Computed values

r2SCAN, for its lowest face gives cubic manganese scandium oxide (MnSc$_{2}$O$_{4}$) (Fd-3m) a specific surface energy of 1.23 J/m2 and an ionisation potential (IP) of the facet of 4.78 eV.